First-principles data

With rev-vdW-DF2, we obtain for iron ad-atom on a single freestanding sheet of 2H-phase WSe<sub>2</sub> (remark: not checked against measurements) a formation enthalpy of the neutral defect with respect to bcc Fe of 3.48 eV.
Calculations on Sc_W in free-standing monolayer 2H-WS<sub>2</sub> with HSE06 hybrid DFT (remark: not checked against measurements) yield a neutral-state formation energy with hcp scandium and body-centred cubic tungsten as the reference phases of 0.39 eV.
Calculations on Cu_S in free-standing monolayer 2H-MoS<sub>2</sub> with r²SCAN+rVV10 (remark: a lower bound, as the guest's own compounds aren't counted; not checked against measurements) yield an E<sub>f</sub> (q = 0, Mo-rich, μ_Cu = μ(fcc Cu)) of 2.41 eV and an E<sub>f</sub> (q = 0, S-rich, μ_Cu = μ(fcc Cu)) of 3.80 eV.
With r²SCAN+rVV10, we obtain for a through-layer S divacancy on neighbouring sites of the two faces of free-standing single-layer 1T-ZrS<sub>2</sub> (remark: depends on the cell's size; the same atoms are lower as another defect; not checked against measurements) a neutral-defect formation energy with μ_S from α-S of 7.11 eV, a ΔE<sub>f</sub>, neutral charge state, Zr-rich conditions of 1.91 eV and a ΔE<sub>f</sub>, neutral charge state, S-rich conditions of 7.11 eV.